Simulation summary

Compound, Space group, System, Theory, Remark, Result
Pt2Mo-type MoNi2, No. 71, -, WC, doubtful: it includes the strain energy of another functional's geometry, E_f -0.10 eV/atom
LuAlBr2Cl4, No. 1, -, PET-OMat-S+D3(BJ) (machine-learned potential), -, volume 26.8 Å^3/atom
CaIn2B2O7, No. 155, at 2 GPa, HISS, -, computed minimum direct band gap 5.479 eV
Cs2KCl3, No. 164, -, DFT-r2SCAN, -, computed bandgap energy 5.50 eV